Calculated properties

A thin (001)-oriented layer of CrRh₂ intermetallic (t ≈ 11 Å, outermost Cr atoms replaced with Mo) was studied in r2SCAN, where its vacuum work function equals 4.95 eV.